Simulation summary

Formula  Space group  Functional  net magnetization [Bohr magnetons per atom]
Li4Ta5Os4Al3  I-42m  DFT (PBE)  0.00
cubic RhCr2S4  Fd-3m, No. 227  r2SCAN meta-GGA  0.49
HfTc2Sb  Fm-3m  r²SCAN+rVV10  0.00
Heusler InZrNi2  -  r2SCAN meta-GGA  0.00
orthorhombic Mg2NBr  Pna21, No. 33  DFT (PBE)  0.00
RbPb2O4  P2/m  r2SCAN meta-GGA  0.00
CaCu2TeBr2  C2/m  HSEsol  0.00
monoclinic ScFeCs2O4  Pc, No. 7  r²SCAN+U  0.00